DFT results

Crystal  System  Functional  Remark  Zn 2p3/2 core-level shift with respect to the substrate line [eV]
hydroxylated wurtzite ZnO(0001), with 5.6 bridging OH per nm²  surface Zn atom (bonded to 3 O; 1.3 Å below the adsorbate-free surface's top heavy atom) beside reacted AlEt3 (split into C4H10Al (on O) and C2H5 (on Zn)), coverage 0.92 per nm²  HSE06 ΔSCF on r²SCAN+rVV10 geometries  its lab check passed, but had no case like this; the slab has an unscreened polarization field; the slab's own field lowers the top's lines by roughly 0.2 eV against the substrate's; other products may be lower  0.49